DFT results

compound	symmetry	case	theory	result
monoclinic Sr4ZnCdBi4	Cm, #8	+2.4% (001) biaxial strain	HSE	theoretical smallest direct gap 0.368 eV
monoclinic In2GaGe3	Pm, #6	-	GGA-PBEsol	volume 21 Å³/atom
trigonal SrCaAu2Ga2	P-3m1, #164	-0.75% [1-100] uniaxial strain	GGA-PBEsol	theoretical band gap 0.0 eV
tetragonal SrSeO4	I41/a, #88	-1.5% (001) biaxial strain	B1WC	theoretical band gap 5.6 eV
orthorhombic TaNbBi2	Pmm2, #25	-	GGA-PBEsol	lowest optical phonon at the zone centre (negative if imaginary) 39.83 cm⁻¹
hexagonal Ti4InSiN2	P-6m2, #187	-	GGA-PBEsol	density of states within about 0.2 eV of the Fermi level 0.517 states/eV per atom; shear modulus (Hill average) 97.62 GPa; Young's modulus (Hill average) 245.9 GPa; elastic constant C11 274.1 GPa; elastic constant C12 98.14 GPa; elastic constant C13 126.1 GPa
monoclinic Pb2Ge3Si3	Pm, #6	-	r²SCAN	energy of formation 0.2 eV/atom
rhombohedral PdNiO2	R-3m, #166	-	GGA-PBEsol	volume 10 Å³/atom